Computed values

We ran PET-OMat-S (machine-learned potential) on ZnSn2Se3 [Immm] and found that its E$_{form}$ is -0.40 eV/atom. When BaRh3Cd2 [P6/mmm] is calculated with r2SCAN, the E$_{form}$ is -0.15 eV/atom. We ran vdW-DF-cx on Ba2AgHg4Sb3 [P-4m2] (remark: doubtful: it includes the strain energy of another functional's geometry) and found that its E$_{form}$ is -0.47 eV/atom. When TaTi2C [Cmmm] is calculated with HSE06 (remark: doubtful: it includes the strain energy of another functional's geometry), the E$_{form}$ is -0.51 eV/atom. We ran HSE06 on Nb4Ni3Rh [Pmmm] and found that its E$_{form}$ is -0.20 eV/atom. When Pt1 S2 Ta1 Te2 [P2/m] is calculated with rev-vdW-DF2, the E$_{form}$ is -0.47 eV/atom. We ran PET-OMat-S (machine-learned potential) on Fe1 H6 Pb2 [Fm$\bar{3}$m] and found that its E$_{form}$ is 0.17 eV/atom. When Ag3 Au5 Ti4 [I4mm] is calculated with MACE-MPA-0 (machine-learned potential) (remark: doubtful: it relaxed to a cell whose proportions differ from the given one's by over 8%), the E$_{form}$ is -0.21 eV/atom. We ran HSE06+D3(BJ) on ordered TaMoS$_{3.5}$Te$_{0.5}$ [P3m1] (remark: doubtful: it includes the strain energy of another functional's geometry) and found that its E$_{form}$ is -1.02 eV/atom. When ordered Hf$_{1.5}$Ti$_{1.5}$Ru$_2$Ir [P4/mmm] is calculated with r²SCAN-L (remark: doubtful: it includes the strain energy of another functional's geometry), the E$_{form}$ is -0.80 eV/atom. When C8 Cr1 Si4 Zr3 [P1] is calculated with r2SCAN (remark: doubtful: it includes the strain energy of another functional's geometry), the E$_{form}$ is -0.06 eV/atom. We ran RPA@r²SCAN on TaW7 [I4/mmm] (remark: doubtful: it includes the strain energy of another functional's geometry) and found that its E$_{form}$ is -0.06 eV/atom. We ran r2SCAN on CsUAuSe3 [Cmcm] and found that its E$_{form}$ is -1.30 eV/atom. We ran MACE-MPA-0 (machine-learned potential) on Al1 Au1 Hf2 [I4/mmm] and found that its E$_{form}$ is -0.41 eV/atom. When Pb2MgZnSe4 [Pm] is calculated with PBEsol, the E$_{form}$ is -0.61 eV/atom. When CGe14Si [P3m1] is calculated with HSE06 (remark: doubtful: it includes the strain energy of another functional's geometry), the E$_{form}$ is 0.21 eV/atom. When Ag3 Au3 In5 Pd1 [P3m1] is calculated with N12, the E$_{form}$ is -0.03 eV/atom. When Cd1 Hg5 S1 Se5 [P3m1] is calculated with PBEsol, the E$_{form}$ is -0.28 eV/atom. When Ga1 Hf6 In1 N1 [P3m1] is calculated with WC (remark: doubtful: it includes the strain energy of another functional's geometry), the E$_{form}$ is -0.58 eV/atom. We ran optB88-vdW on C6 Nb5 Ta1 [Amm2] (remark: doubtful: it includes the strain energy of another functional's geometry) and found that its E$_{form}$ is -0.27 eV/atom. We ran r²SCAN+D3(BJ) on S5 Sn1 Te1 W2 [Cm] and found that its E$_{form}$ is -0.50 eV/atom. When Ga1 Ge1 Li1 Se4 [I$\bar{4}$] is calculated with HSE06, the E$_{form}$ is -0.73 eV/atom. When Ag3 Nb1 Pd1 Pt1 [C2/m] is calculated with LDA (remark: doubtful: it includes the strain energy of another functional's geometry), the E$_{form}$ is -0.06 eV/atom. We ran PBEsol on Au1 Zn5 [F$\bar{4}$3m] and found that its E$_{form}$ is -0.01 eV/atom.